With r²SCAN+DMFT at 600 K with no U on the anions, we obtain for TaSm4N5 in C2/m, no. 12 (double counting: following, kelvin: 600, wavelength: 555) (remark: 4f levels left out) a paramagnetic gap from the DMFT optics calculation of 0.0 eV, a 555 nm optical reflectivity within DMFT of 14 %, an optical absorption coefficient α at λ = 555 nm (DMFT) of 14.5 per μm, a DMFT optical spectral weight below 0.5 eV relative to band theory of 102 %, a solar absorptance αs of the smooth metallic surface (DMFT) of 51 % and a visible light transmittance of a 10 nm metal film (DMFT) of 75 %.